Q: What does PBEsol ΔSCF on r2SCAN+rVV10 geometries give for a surface Zn atom (bonded to 4 O; 1.8 Å below the adsorbate-free surface's top heavy atom) beside intact adsorbed RuCp2 on clean amorphous InGaZnO4 (coverage 0.86 per nm²) (remark: its lab check passed, but had no case like this; one small patch, and a learned potential made the glass; its calibration, in a metal, may not carry over; a bond of the surface opens)?
A: The core-level Zn 2p3/2 binding energy (from the vacuum level of the adsorbate-free surface, calibrated to one measured line) is 1027.33 eV.